- NiSi₂P₃ (Imm2), uniaxially strained by +2% along [100]: MACE-MPA-0 (machine-learned potential) (remark: without LO-TO splitting) highest-frequency Γ mode without LO–TO splitting 384 cm⁻¹
- Sc₃As₂S (Immm), at 5 gigapascals: LDA D(E) averaged from about 0.2 eV below to about 0.2 eV above E_F 0.280 states/eV per atom
- GaSc₃O₆ (Cmc2₁), at 12 gigapascals: LDA theoretical E_g (direct) 3.991 eV
- AlSc₃GaN₅ (P1): r²SCAN ΔH_f -1.50 eV/atom
- Ge₃S₅Se (Cm), biaxial ε_∥ = +1%, (001) plane: r2SCAN+rVV10 average volume per atom 20.6 Å³ per atom
- HfAgCu (P4/nmm): optB86b-vdW ΔH_f -0.07 eV/atom
- BiMgO₃ (R3̄), (101̄0)-plane biaxial strain: +2%, cell clamped out of plane: HISS (remark: without LO-TO splitting) highest-frequency Γ mode without LO–TO splitting 628 cm⁻¹
- Li2MgIr3Ni3Ga3 (Imm2): r²SCAN average distance between Li and its 8 nearest neighbours 2.516 Å
- GaAl4N5 (I4/m), at 8 GPa: HSE06+BSE 589 nm refractive index with excitonic contributions included 2.316
- SrCa2LaNi (P4/mmm): PBEsol average volume per atom 34.7 Å³ per atom
- Ni₃RuLu₂ (R3̄m), biaxial ε_∥ = -3.6%, (101̄0) plane: HSE06 frequency of the lowest Γ-point optical mode (negative values denote imaginary frequencies) 83.89 cm⁻¹
- cubic perovskite FeSrO₃ (Pm3̄m), biaxial ε_∥ = -1.5%, (110) plane: SevenNet-0 (machine-learned potential) frequency of the lowest Γ-point optical mode (negative values denote imaginary frequencies) 113.7 cm⁻¹
- NiRuCoSc₃ (I4/mmm): HSE06 bulk modulus 133 GPa
- GaMn₅ (Cmmm): PBEsol+DMFT largest local d moment surviving at long times in the paramagnet 2.776 μ_B, maximum equal-time d-shell moment 3.122 μ_B
- AlZnBO₄ (I4̄), biaxial ε_∥ = -1.6%, (001) plane: r2SCAN+D4 static k value 6.5
- SnAu₃Sb₂ (I4/mmm): PET-OMat-S (machine-learned potential) average volume per atom 24.1 Å³ per atom
- In3V2NiSe6 (P-62m): MACE-MPA-0 (machine-learned potential) max. Γ phonon freq. (computed cell) 259.1 cm⁻¹
- Zn₂Cd₄SeS₃Te₂ (C2), (001)-plane biaxial strain: -4.5%, cell clamped out of plane: PBEsol frequency of the lowest Γ-point optical mode (negative values denote imaginary frequencies) 12.30 cm⁻¹
- AuInI₂ (C2/m): r²SCAN cell length a 10.64 Å, b-axis length 6.165 Å, unit cell dimension c 5.871 Å, ρ_calc 5.831 g/cc, ⟨d_NN⟩ 2.683 Å, lattice parameter β (conventional cell) 123.2 degrees
- BiSb3S6 (Cm), at 1.5 GPa: rVV10 frequency of the lowest Γ-point optical mode (negative values denote imaginary frequencies) 49.51 cm⁻¹
- TaLa₂NaS₆ (R3): PBEsol single-crystal elastic constant C33 31.95 GPa, single-crystal elastic constant C44 17.13 GPa, max. Γ phonon freq. (computed cell) 375.1 cm⁻¹, VRH Poisson's ratio 0.326, polycrystalline longitudinal sound velocity 3.449 km/s, polycrystalline shear wave velocity 1.751 km/s
- CaRhP (P-6m2): MS2 (remark: doubtful: it includes the strain energy of another functional's geometry) ΔH_f -0.82 eV/atom
- SnMgPb₃Te₅ (R3m): r²SCAN (remark: without LO-TO splitting) highest-frequency Γ mode without LO–TO splitting 199 cm⁻¹
- Co4AlIn2Ge (Pmmm), +4.5% biaxial strain in the (001) plane: CHGNet 0.3.0 (machine-learned potential) average volume per atom 14.2 Å³ per atom
- Mg₅SSe₄ (I4/mmm), biaxial ε_∥ = +1.5%, (001) plane: BEEF-vdW strain energy per atom 3.496 meV per atom, average in-plane stress (σ_xx + σ_yy)/2 (tensile > 0) 1.771 GPa
- SnInRhBa (R3m): PET-OMat-S (machine-learned potential) bulk modulus 51 GPa
- HfMgSiO₅ (C2/c): r²SCAN (remark: doubtful) harmonic average of the effective mass of holes over crystal directions 3.077 m_0
- MoTa₇ (Cmmm), biaxial ε_∥ = -0.8%, (010) plane: PBEsol D(E) averaged from about 0.2 eV below to about 0.2 eV above E_F 1.149 states/eV per atom, strain energy per atom 1.995 meV per atom, average in-plane stress (σ_xx + σ_yy)/2 (tensile > 0) -2.416 GPa
- GaPt₂Zr (P6₃/mmc): r²SCAN ρ_calc 13.29 g/cc, ⟨d_NN⟩ 2.654 Å, cell length a 4.288 Å, unit cell dimension c 8.648 Å, average of the 8 shortest interatomic distances from the Zr site 2.864 Å
- CdPb₄Se₂Te₃ (R3m): HSE06 (remark: without LO-TO splitting) highest-frequency Γ mode without LO–TO splitting 141 cm⁻¹
- Mo₅Ta₃ (Fmmm): r²SCAN intrinsic resistivity at 300 K 5.6 μΩ-cm
- SbAlPAs (R3m): SevenNet-l3i5 (machine-learned potential) ΔH_f -0.15 eV/atom